Calculated properties

Formula & Space group & System & measured & Functional & Remark & Result \\
\hline
ScLiZnAl & F-43m & - & - & HSE06 & - & heat of formation -0.3 eV per atom \\
Ag$_{4}$Sn & C2/m & - & Ag4Sn (Mg type (hP2), P63/mmc): resistivity 58.1 μΩ cm & r2SCAN & - & electron-phonon resistivity at 300 K 9 micro-ohm cm \\
hexagonal Sb$_{2}$Te & - & +3% (0001) biaxial strain & - & HISS+SOC & doubtful & calculated lowest direct bandgap 0.374 eV \\
ScZnAlO4 & R3m & +1.2% uniaxial strain along [0001] & - & r2SCAN & - & average lateral strain -0.357 % \\